We ran DFT (PBEsol) on tetragonal As3 Cs1 Zn4 (P4/mmm) (in the RbZn4As3 lattice) (remark: doubtful: the gap is so narrow that the bands may be crossed or inverted) and found that its calculated minimum direct energy gap is 0.081 eV.

We ran HSE06@PBE on cubic Al4 P3 Sb1 (P-43m) (in the Al4AsP3 lattice) and found that its calculated minimum direct energy gap is 1.042 eV.

We ran HSE06@PBE on trigonal Cd4 Se1 Te3 (P3m1) and found that its calculated minimum direct energy gap is 1.022 eV.

When orthorhombic In2 N4 Sc1 Y1 (Pmm2) is calculated with HSE06 hybrid DFT, the calculated minimum direct energy gap is 2.464 eV.